crystal & symmetry & theory & remark & energy of mixing from Zr2WMo3 and Zr2WCr3 in the R-3m structure [meV/atom] \\
\hline
Cr1 Mo2 W1 Zr2 & C2/m, No. 12 & rSCAN & doubtful: it includes the strain energy of another functional's geometry & 8.865 \\